With HSE, we obtain for Al4MgLa (F-43m, cubic) a density of states within about 0.2 eV of the Fermi level of 0.776 states/eV per atom.

With r²SCAN, we obtain for Pb2PdAgPt4 (I4/mmm, tetragonal) a density of states within about 0.2 eV of the Fermi level of 0.438 states/eV per atom.

Calculations on Cu3AgIn5 (I-4m2) (+4.5% shear strain between [001] and [100]) with r²SCAN yield a density of states within about 0.2 eV of the Fermi level of 0.310 states/eV per atom, an energy relative to the unstrained cell of 3.393 meV/atom and a shear stress of 1.173 GPa.

With GGA-PBEsol, we obtain for Bi4Hf5 (I4/m, tetragonal) (-0.8% (001) biaxial strain) a density of states within about 0.2 eV of the Fermi level of 1.036 states/eV per atom, an energy relative to the unstrained cell of 1.078 meV/atom and a mean in-plane stress, positive in tension of -0.740 GPa.

With HSE, we obtain for In4NSb3 (Pmm2) a density of states within about 0.2 eV of the Fermi level of 0.081 states/eV per atom.

With HSEsol, we obtain for MoNbCo2Si4 (P-4m2) a density of states within about 0.2 eV of the Fermi level of 0.528 states/eV per atom.

Calculations on HfMoWN3 (Imm2) with HSEsol yield a density of states within about 0.2 eV of the Fermi level of 0.385 states/eV per atom.

With r²SCAN, we obtain for UBC (Cmcm, orthorhombic) (+2.4% (001) biaxial strain) a density of states within about 0.2 eV of the Fermi level of 1.214 states/eV per atom, an energy relative to the unstrained cell of 19.18 meV/atom and a mean in-plane stress, positive in tension of 10.32 GPa.

With SCAN, we obtain for Cs3RhO4 (I4/mmm) (remark: doubtful: the run may have ended in a false, metastable or unconverged electronic or spin state) a density of states within about 0.2 eV of the Fermi level of 1.451 states/eV per atom and a largest spin moment on one atom of 0.000 μB.

Calculations on UFeSe3 (Cmcm) with DFT-LDA yield a density of states within about 0.2 eV of the Fermi level of 1.737 states/eV per atom, a spin polarisation near the Fermi level of 91.17 % and a largest spin moment on one atom of 1.790 μB.

Calculations on PdTe (Fm-3m, cubic) with HSEsol yield a density of states within about 0.2 eV of the Fermi level of 0.474 states/eV per atom, a mean Fermi velocity of 12.07 10⁵ m/s and an energy relative to the P63/mmc structure of 90.73 meV/atom.

Calculations on Ag4Mg2Eu (I4/mmm, tetragonal) with BEEF-vdW yield a density of states within about 0.2 eV of the Fermi level of 0.588 states/eV per atom, a spin polarisation near the Fermi level of 44.14 % and a largest spin moment on one atom of 6.610 μB.

Calculations on Sc4ZnC2Pb (P-6m2, hexagonal) with HSE yield a density of states within about 0.2 eV of the Fermi level of 0.377 states/eV per atom.

With r²SCAN, we obtain for Ta3W2Nb4 (P-3m1, trigonal) (in the Nb4W2Mo3 lattice) (remark: doubtful) a density of states within about 0.2 eV of the Fermi level of 0.937 states/eV per atom.

Calculations on Ir2W3Zr3 (Pmm2, orthorhombic) (in the Zr3Nb3Ir2 lattice) with r²SCAN+SOC yield a density of states within about 0.2 eV of the Fermi level of 0.670 states/eV per atom.

With r²SCAN+D3(BJ), we obtain for Zr3Te2 (I4/mmm) (+1.5% biaxial strain in the (001) plane) a density of states within about 0.2 eV of the Fermi level of 0.429 states/eV per atom, an energy relative to the unstrained cell of 7.214 meV/atom and a mean in-plane stress, positive in tension of 3.019 GPa.

With WC, we obtain for GaNiV4C2 (P-6m2, hexagonal) a density of states within about 0.2 eV of the Fermi level of 0.634 states/eV per atom.

With r²SCAN, we obtain for Nb5Pb (Cmmm) (-1% biaxial strain in the (010) plane) a density of states within about 0.2 eV of the Fermi level of 0.770 states/eV per atom, an energy relative to the unstrained cell of 3.006 meV/atom and a mean in-plane stress, positive in tension of -2.609 GPa.

Calculations on Ta2WS4Se2 (P3m1) with DFT-LDA yield a density of states within about 0.2 eV of the Fermi level of 0.593 states/eV per atom.

With PBEsol+SOC, we obtain for Fe7Pd (I4/mmm) a density of states within about 0.2 eV of the Fermi level of 0.733 states/eV per atom, a largest spin moment on one atom of 2.702 μB and a largest orbital moment on one atom, in size of 0.056 μB.

Calculations on PbGeSi (P-3m1, trigonal) with HSEsol+SOC (remark: doubtful) yield a density of states within about 0.2 eV of the Fermi level of 0.407 states/eV per atom.

Calculations on BaInSiF (P4/nmm) with r²SCAN yield a density of states within about 0.2 eV of the Fermi level of 0.100 states/eV per atom.

Calculations on InGaPSb (P3m1) with WC yield a density of states within about 0.2 eV of the Fermi level of 0.156 states/eV per atom and a mean Fermi velocity of 3.364 10⁵ m/s.

Calculations on CuSbAs2 (I-42d, tetragonal) (+3% (001) biaxial strain) with GGA-PBEsol yield a density of states within about 0.2 eV of the Fermi level of 0.188 states/eV per atom, an energy relative to the unstrained cell of 10.44 meV/atom and a mean in-plane stress, positive in tension of 2.292 GPa.